1. 12R-Cs₂NaAlF₆: r²SCAN lattice vibrational free energy at 50 K 46 meV/atom, lattice vibrational free energy at 100 K 42 meV/atom, lattice vibrational free energy at 200 K 27 meV/atom, lattice vibrational free energy at 298 K 2 meV/atom, lattice vibrational free energy at 600 K -115 meV/atom, lattice vibrational free energy at 1000 K -327 meV/atom
2. tetragonal ZnInGaTe₄ (space group I4̄): r2SCAN+rVV10 frequency of the highest phonon mode 217 cm⁻¹, highest longitudinal-optic mode frequency at the Brillouin zone centre 217 cm⁻¹, ⟨ω_ph⟩ 120 cm⁻¹, Debye temp. (from avg. phonon frequency) 231 K, maximum phonon gap width Δω_max 17 cm⁻¹, ZPVE 22.3 meV/atom
3. tetragonal MgCdSn₂As₄ (space group I4̄): r²SCAN explicit (electron-phonon) part of the temperature derivative of the energy gap at room temperature -0.24 meV/K, zero-point vibrational correction to the bandgap without lattice expansion -28 meV, constant-volume vibrational band-gap renormalisation at room temperature -85 meV
4. orthorhombic DyAlO₃ (dysprosium aluminate) (space group Pnma): r²SCAN Fröhlich polaron constant α of conduction electrons 3.59, polaron binding energy for electrons 292 meV, polaron-renormalized electron effective mass 4.2 m_0, Frohlich coupling strength for holes 3.97, h⁺ polaron binding energy 326 meV, polaron mass for holes 7.2 m_0
5. chalcopyrite AgAlS2 (space group I-42d), holes: HSE06+SOC absolute Seebeck coefficient S(T = 900 K) at doping level N = 1e+18 cm⁻³ 821 μV/K, absolute Seebeck coefficient S(T = 900 K) at doping level N = 1e+19 cm⁻³ 623 μV/K, absolute Seebeck coefficient S(T = 900 K) at doping level N = 1e+20 cm⁻³ 424 μV/K, absolute Seebeck coefficient S(T = 900 K) at doping level N = 1e+21 cm⁻³ 223 μV/K
6. orthorhombic InSbO₄ (indium antimonate) (space group Cmmm): r²SCAN avg. on-site spring constant k of In 293 N/m, avg. on-site spring constant k of Sb 538 N/m, avg. on-site spring constant k of O 235 N/m
7. tetragonal Ba₈Zr₃Sb₄O₂₄ (space group I4/mmm), calculated at 300 K: r²SCAN median mean free path Λ of thermal energy carriers 53 nm, thermal-conductivity-weighted median phonon group velocity 3.1 km s⁻¹, median phonon scattering time for heat-carrying modes 15 ps
8. β-beryllium hydroxide: r²SCAN shortest O–H bond length 0.97 Å, shortest Be–O bond length 1.62 Å